## In3GaP4 (No. 160), uniaxial strain ∥ [0001]: -1.5%
DFT (PBEsol) results
V/N: 23.9 A^3/atom

## OsPb (No. 198)
DFT (r2SCAN) results
K0: 144 GPa

## TiSi2O6 (No. 5), biaxially strained by +1.5% in the (001) plane
DFT (r2SCAN) results
calculated VBM–CBM gap: 4.51 eV

## GeBi4Te7 (No. 164), biaxially strained by -0.5% in the (0001) plane
GLLB-SC results
calculated VBM–CBM gap: 0.84 eV
measured: unstrained GeBi4Te7 (P-3m1): band gap 0.21 eV (electrical resistivity)

## Ir3Te5Se (No. 8), biaxially strained by -1.6% in the (010) plane
DFT (PBE) results
calculated VBM–CBM gap: 0.00 eV

## Mg3ZnSe4 (P-43m), on the lattice of ZnCd3Se4
DFT (PBEsol) results
C44: 24.90 GPa
Poisson's ratio (Hill): 0.306
longitudinal wave velocity of the polycrystalline aggregate: 4.273 km/s
transverse sound velocity vt of the polycrystalline aggregate: 2.260 km/s
θD^el: 252.1 K

## SnPt2Se6, freestanding sheet, lattice parameters set to SnPt2S6 values
DFT (PBEsol) results
electron affinity (EA): 4.47 eV

## LuInAl2As4 (No. 123)
DFT (PBE) results
DOS within ~0.2 eV of EF: 0.328 states/eV per atom